DFT results

When Nb8C7 in Fm-3m is calculated with r²SCAN, the energy width of the hyperbolic regime is 0.00 eV, the chroma C* is 6, the CIELAB lightness is 78, the a* value is -2, the yellowness (b*) is 6 and the lowest of the three principal plasma energies is 4.77 eV.
We ran r²SCAN on intermetallic AcCu2Al2 in I4/mmm and found that its energy width of the hyperbolic regime is 0.00 eV, its chroma C* is 3, its CIELAB lightness is 78, its a* value is -2, its yellowness (b*) is -3 and its lowest of the three principal plasma energies is 4.25 eV.
When intermetallic YPt2Ga2 in I4/mmm is calculated with r²SCAN, the energy width of the hyperbolic regime is 0.00 eV, the chroma C* is 27, the CIELAB lightness is 82, the a* value is 6, the yellowness (b*) is 27 and the lowest of the three principal plasma energies is 5.33 eV.
We ran r²SCAN on intermetallic Li2PtBi in F-43m and found that its energy width of the hyperbolic regime is 0.00 eV, its chroma C* is 13, its CIELAB lightness is 60, its a* value is 9, its yellowness (b*) is -9 and its lowest of the three principal plasma energies is 5.84 eV.
When Th2YSb2Te in P3m1 is calculated with r²SCAN, the energy width of the hyperbolic regime is 0.00 eV, the chroma C* is 9, the CIELAB lightness is 60, the a* value is -4, the yellowness (b*) is -8 and the lowest of the three principal plasma energies is 4.10 eV.
When Li15Cu8Si8 (lithium copper silicide) in R3m is calculated with r²SCAN, the energy width of the hyperbolic regime is 0.00 eV, the chroma C* is 24, the CIELAB lightness is 63, the a* value is 21, the yellowness (b*) is 12 and the lowest of the three principal plasma energies is 4.43 eV.
When Ba5Nb8O18 (barium niobium oxide) in P4/mmm is calculated with r²SCAN, the energy width of the hyperbolic regime is 0.00 eV, the chroma C* is 11, the CIELAB lightness is 52, the a* value is 0.00, the yellowness (b*) is 11 and the lowest of the three principal plasma energies is 1.39 eV.
We ran r²SCAN on intermetallic NiPt2Zn3Sn3 in I-4m2 and found that its energy width of the hyperbolic regime is 0.00 eV, its chroma C* is 15, its CIELAB lightness is 79, its a* value is 7, its yellowness (b*) is 13 and its lowest of the three principal plasma energies is 6.27 eV.
We ran r2SCAN+rVV10 on Li2HgBi in Fm-3m and found that its energy width of the hyperbolic regime is 0.00 eV, its chroma C* is 1, its CIELAB lightness is 86, its a* value is 0.00, its yellowness (b*) is -1 and its lowest of the three principal plasma energies is 6.60 eV.
When intermetallic LuPt in Pnma is calculated with r²SCAN, the energy width of the hyperbolic regime is 0.00 eV, the chroma C* is 5, the CIELAB lightness is 73, the a* value is 5, the yellowness (b*) is -2 and the lowest of the three principal plasma energies is 3.48 eV.
When Nb2PbCCl2 in P-3m1 is calculated with r2SCAN+rVV10, the energy width of the hyperbolic regime is 0.28 eV, the chroma C* is 5, the CIELAB lightness is 75, the a* value is 3, the yellowness (b*) is -3 and the lowest of the three principal plasma energies is 1.34 eV.
We ran r2SCAN+rVV10 on Ba2SrHg2 in I4/mmm and found that its energy width of the hyperbolic regime is 0.00 eV, its chroma C* is 2, its CIELAB lightness is 81, its a* value is -2, its yellowness (b*) is 0.00 and its lowest of the three principal plasma energies is 1.94 eV.
When CaSn4 in Cmmm is calculated with r²SCAN, the energy width of the hyperbolic regime is 0.00 eV, the chroma C* is 1, the CIELAB lightness is 92, the a* value is 0.00, the yellowness (b*) is 1 and the lowest of the three principal plasma energies is 5.62 eV.
When intermetallic Ca2PtAg in Fm-3m is calculated with r²SCAN, the energy width of the hyperbolic regime is 0.00 eV, the chroma C* is 19, the CIELAB lightness is 83, the a* value is 0.00, the yellowness (b*) is 19 and the lowest of the three principal plasma energies is 5.35 eV.
When intermetallic BaMgGa3 in I-4m2 is calculated with r²SCAN, the energy width of the hyperbolic regime is 0.00 eV, the chroma C* is 2, the CIELAB lightness is 80, the a* value is 0.00, the yellowness (b*) is -2 and the lowest of the three principal plasma energies is 3.25 eV.
We ran r2SCAN+rVV10 on intermetallic Zr2Rh in I4/mmm and found that its energy width of the hyperbolic regime is 0.00 eV, its chroma C* is 3, its CIELAB lightness is 81, its a* value is 0.00, its yellowness (b*) is 3 and its lowest of the three principal plasma energies is 3.62 eV.